Crystal & Space group & Case & Functional & Volume [Å³/atom] \\
\hline
Ta4Nb4NiPd3 & I4mm & at 3 GPa & r²SCAN & 16.3 \\